Simulation summary

Task: estimate the GGA-PBEsol result for CoNiGeSi [Pmm2] (-3% biaxial strain in the (100) plane) (remark: doubtful: the average over energy may be far from the value at the Fermi level itself, and can even change the other way).
Answer: density of states within about 0.2 eV of the Fermi energy 0.563 states/eV per atom

Q: What does r²SCAN give for PbGeNAs [No. 156] (lattice fixed to that of PbTiNAs)?
A: The density of states within about 0.2 eV of the Fermi energy is 0.310 states/eV per atom and the avg. Fermi velocity vF is 9.430 10⁵ m/s.

Task: estimate the vdW-DF2 result for LaAu [No. 63] ((001) biaxial strain, ε = +1%).
Answer: density of states within about 0.2 eV of the Fermi energy 0.918 states/eV per atom, avg. Fermi velocity vF 4.080 10⁵ m/s, total energy per atom referenced to zero strain 1.364 meV atom⁻¹ and mean in-plane normal stress in the tension-positive convention 0.646 GPa

Task: estimate the LDA result for Sc2Ni2SnS [No. 160] ((0001) biaxial strain, ε = -1%) (remark: doubtful).
Answer: density of states within about 0.2 eV of the Fermi energy 0.132 states/eV per atom

Task: estimate the SCAN result for CoPtCu2 [No. 99].
Answer: density of states within about 0.2 eV of the Fermi energy 0.520 states/eV per atom, avg. Fermi velocity vF 4.374 10⁵ m/s, degree of spin polarisation around EF -36.61 % and maximum site-projected spin moment 1.984 μ_B

Q: What does PBE+D3(BJ) give for WSnS3Se [No. 156] (+2% equibiaxial strain in (0001), other strain components zero)?
A: The density of states within about 0.2 eV of the Fermi energy is 0.256 states/eV per atom and the mean in-plane normal stress in the tension-positive convention is 2.806 GPa.

Q: What does LDA give for L12 Pd3Au?
A: The density of states within about 0.2 eV of the Fermi energy is 1.194 states/eV per atom and the avg. Fermi velocity vF is 3.070 10⁵ m/s.

Task: estimate the revPBE result for B2 IrAl (remark: doubtful).
Answer: density of states within about 0.2 eV of the Fermi energy 0.265 states/eV per atom

Task: estimate the GGA-PBEsol result for rutile TaO2 [P42/mnm] (at 3 GPa).
Answer: density of states within about 0.2 eV of the Fermi energy 0.400 states/eV per atom

Q: What does GGA-PBEsol give for anti-NiAs-type niobium nitride (initial space group P63/mmc, form 2)?
A: The density of states within about 0.2 eV of the Fermi energy is 0.207 states/eV per atom, the avg. Fermi velocity vF is 4.702 10⁵ m/s and the energy relative to the P63/mmc (form 1) phase is -173.2 meV atom⁻¹.

Task: estimate the GGA-PBE result for TiSi2TaC4 [No. 156].
Answer: density of states within about 0.2 eV of the Fermi energy 0.279 states/eV per atom

Task: estimate the GGA-PBE result for YOs2Si2 [No. 139].
Answer: density of states within about 0.2 eV of the Fermi energy 0.592 states/eV per atom, direction-averaged ωp 4.686 eV, intraband plasma energy for polarisation parallel to the basal plane 4.269 eV, free-carrier plasma energy in the c direction 5.425 eV, ρ0λ averaged over transport directions 11.89 10⁻¹⁶ Ω m² and ρλ figure of merit for basal-plane transport 14.02 10⁻¹⁶ Ω m²